First-principles data

MgZrCSe (P3m1) was studied in PET-OMAD-S+D3(BJ) (machine-learned potential), where its elastic stiffness coefficient c44 equals 10.07 GPa, its Voigt-Reuss-Hill Poisson ratio ν_VRH equals 0.373, its polycrystalline P-wave velocity equals 4.053 km/s, its aggregate shear-wave velocity VS equals 1.824 km/s and its Debye temperature from elastic constants equals 223.2 K.
Within GFN1-xTB (tight binding), ordered Al0.5Ga0.5P (P3m1) is found to have an elastic stiffness coefficient c44 of 30.82 GPa, a Voigt-Reuss-Hill Poisson ratio ν_VRH of 0.267, an empirical Vickers hardness estimate of 5.714 GPa, a polycrystalline P-wave velocity of 6.298 km/s, an aggregate shear-wave velocity VS of 3.549 km/s and a Debye temperature from elastic constants of 420.0 K.